Simulation summary

Calculations on the reaction RuCpEt(CO)2 → Ru(C5H5)Et(CO)* + CO (RuCpEt(CO)2 = dicarbonyl(cyclopentadienyl)(ethyl)ruthenium) on methylated amorphous SiO₂ with 2.8 Si-CH₃/nm² and 1.4 OH/nm² (model of SiOCH) (1.45 nm² cell) with r2SCAN+rVV10 (remark: this method missed its lab check on barriers; one patch of a glass that a learned potential made; the slab may have a lower form) yield an activation energy from the adsorbed state of 2.13 eV and an energy of the transition state with respect to the separated reactants of 1.37 eV.